{"compound": "bixbyite In2O3", "system": "N–Ti complex (N_O–Ti_In), charge +3, spin 1/2, on the In site with 6 O at a mean 2.19 Å, about C1 symmetry, nucleus: In with 5 O at 2.12 to 2.17 Å and 1 N at 2.52 Å, 2.52 Å from the atom with the most spin", "method": "PBEsol on HSE06 geometries", "remark": "the isotropic part lacks core polarization", "isotropic part of the ¹¹⁵In hyperfine interaction [MHz]": 2.12, "axial component of the ¹¹⁵In hyperfine tensor, (A∥ − a_iso)/2 [MHz]": 7.51}